Computed values

- SbP₅ (No. 8), arsenic-for-phosphorus substitution (site 2 of 5), on 1 of 30 sublattice sites: PBEsol+D3(BJ) (remark: doubtful: it includes the strain energy of another functional's geometry) energy of substitution 0.15 eV
- BaH₅O₃Br (No. 129), fluorine-for-oxygen substitution (1-fold site), on 1 of 12 sublattice sites: HSE06+D3(BJ) computed largest eigenvalue gap in the neighborhood of the Fermi level 5.412 eV, computed highest occupied to lowest unoccupied eigenvalue gap 0.000 eV
- Ag5CuSn2 (Fmm2), neutral Ag vacancy (site 2 of 5), 32-atom cell: DFT (PBEsol) electronic density of states near the Fermi level (within about 0.4 eV) 0.287 states/eV per atom
- MgHgSi₂As₄ (No. 40): r2SCAN meta-GGA computed band-gap energy 0.00 eV